Simulation summary

According to DFT-LDA, MoS2 (P-6m2) (remark: doubtful) has an extinction coefficient at 589 nm of 0.641.